Computed values

ZrO2:Mg (Pca2₁, 3.12% cation-site substitution, 1.56% of O sites vacant for charge balance), clamped to the polar phase's (111) plane at +3% biaxial strain, in its own lowest orientation, one quasi-random Zr31MgO63 cell
functional: r2SCAN+rVV10
remark: the best-oriented polar phase is strongly distorted
average effective coordination number of Mg: 5.1
d_mean(Mg), bond length: 2.115 Å
average effective coordination number of Zr: 6.4
d_mean(Zr), bond length: 2.149 Å
average effective coordination number of O: 3.3
d_mean(O), bond length: 2.150 Å